Simulation summary

With DD-PBE0 on HSE06 geometries, we obtain for F replacing C in 4H-SiC (4H, k site of the C sublattice, charge state +2 with S = 1/2, near-Cs symmetry) (remark: this charge is never the stable one) a N↑ − N↓ summed over all C atoms of 0.20 electrons, a N↑ − N↓ summed over all F atoms of 0.12 electrons and a N↑ − N↓ summed over all Si atoms of 0.68 electrons.

Calculations on the C–vacancy complex (C(N)–v(O)) in sinoite (Si₂N₂O) (+2 charge state, S = 1/2, symmetry close to C1) with DD-PBE0 on HSE06 geometries yield a N↑ − N↓ summed over all C atoms of 0.81 electrons, a N↑ − N↓ summed over all N atoms of 0.08 electrons, a N↑ − N↓ summed over all O atoms of 0.06 electrons and a N↑ − N↓ summed over all Si atoms of 0.05 electrons.

With DD-PBE0 on HSE06 geometries, we obtain for the C–Ge complex (C(N)–Ge(Si)) in β-Si₃N₄ (net charge 0, electron spin 1/2, host N site with 3 bonds to Si averaging 1.73 Å, symmetry close to Cs) a N↑ − N↓ summed over all C atoms of 0.74 electrons, a N↑ − N↓ summed over all Ge atoms of 0.01 electrons, a N↑ − N↓ summed over all N atoms of 0.21 electrons and a N↑ − N↓ summed over all Si atoms of 0.04 electrons.

Calculations on C replacing O in monoclinic HfO₂ (q = +3, S = 1/2, 3-fold coordinated O site with a mean Hf–O distance of 2.08 Å, approximate C1 symmetry) with DFT-HSE06 yield a N↑ − N↓ summed over all C atoms of 0.55 electrons, a N↑ − N↓ summed over all Hf atoms of 0.16 electrons and a N↑ − N↓ summed over all O atoms of 0.29 electrons.

With r2SCAN on HSE06 geometries, we obtain for a F substitutional in cubic diamond (C) (q = 0, S = 3/2, approximately C_3v symmetry) (remark: a state with opposed spins is lower; not HSE06's ground state) a N↑ − N↓ summed over all C atoms of 2.81 electrons and a N↑ − N↓ summed over all F atoms of 0.19 electrons.

Calculations on C on Si's site next to interstitial C in diamond cubic Si (space group Fd-3m) (charge -1, spin 1/2, about C2v symmetry) with r2SCAN on HSE06 geometries yield a N↑ − N↓ summed over all C atoms of 0.62 electrons and a N↑ − N↓ summed over all Si atoms of 0.38 electrons.

Calculations on the C–Mg complex (C(Si)–Mg(Si)) in low quartz (SiO₂) (-1 charge state, S = 1/2, symmetry close to C1) with DD-PBE0 on HSE06 geometries yield a N↑ − N↓ summed over all C atoms of 0.00 electrons, a N↑ − N↓ summed over all Mg atoms of 0.00 electrons, a N↑ − N↓ summed over all O atoms of 1.00 electrons and a N↑ − N↓ summed over all Si atoms of 0.00 electrons.

Calculations on C on O's site in β-Ga2O3 (space group C2/m) (charge +1, spin 1/2, on the O site with 3 Ga at a mean 1.87 Å, about Cs symmetry) with r2SCAN on HSE06 geometries (remark: this charge is never the stable one) yield a N↑ − N↓ summed over all C atoms of 0.60 electrons, a N↑ − N↓ summed over all Ga atoms of 0.11 electrons and a N↑ − N↓ summed over all O atoms of 0.29 electrons.

With r2SCAN on HSE06 geometries, we obtain for C on Si's site next to a vacancy of Si in zinc-blende SiGe (space group F-43m) (an ordered alloy, charge -1, spin 1/2, about Cs symmetry) (remark: the ground state is unsure; may be spin-contaminated) a N↑ − N↓ summed over all C atoms of -0.02 electrons, a N↑ − N↓ summed over all Ge atoms of 0.66 electrons and a N↑ − N↓ summed over all Si atoms of 0.36 electrons.